With r²SCAN+rVV10, we obtain for NiPtCu$_{8}$ in P4/m, no. 83 an electronic DOS in a window of about ±0.4 eV centered on the Fermi energy of 0.432 states/eV per atom and a mixing energy relative to PtCu$_{4}$ and NiCu$_{4}$ in the I4/m structure of 4.699 meV per atom.